Computed values

- cristobalite-like germanium diselenide (I-42d), Ta_i: DD-RSH-CAM nearest-neighbor Ta-Se distance (charge state +3) 2.53 Å, nearest-neighbor Ta-Se distance (charge state +2) 2.45 Å, nearest-neighbor Ta-Se distance (charge state +1) 2.47 Å, nearest-neighbor Ta-Se distance (charge state 0) 2.49 Å, nearest-neighbor Ta-Se distance (charge state -2) 2.52 Å, nearest-neighbor Ta-Se distance (charge state -3) 2.51 Å